[r2SCAN meta-GGA] TaV3C2 (Imma), (110) slab: work function = 4.47 eV
[r2SCAN meta-GGA] dihafnium silicide (I4/mcm), (103) slab: work function = 3.78 eV
[r2SCAN meta-GGA] TaMoB3 (Cmcm), (170) slab: work function = 4.52 eV
[r2SCAN meta-GGA] VCr2B4 (Immm), (015) slab: work function = 4.79 eV